Simulation summary

* Mo2S3Te in Pmc2_1, No. 26, nanosheet, 3-layer-thick film: rVV10 energy of cleavage 0.56 J/m2
* Hf2ZrS3Se3 in P31m, No. 157, nanosheet, layer count 1: HSE06+D3 energy of cleavage 0.24 J/m2